Formula; Case; Method; Remark; E_vac − E_VBM [eV]
Mo₄S₆TeSe; 2D sheet, strained -1.5% along both in-plane axes; DFT (PBE); doubtful; 5.96
GaS; sheet; PBEsol+D3; -; 6.16
Sn₂SeTe; 2D sheet, strained +1% along both in-plane axes; DFT (PBEsol); -; 4.16
GeTe; sheet, -1.5% biaxial strain in its plane; DFT (PBEsol); -; 3.84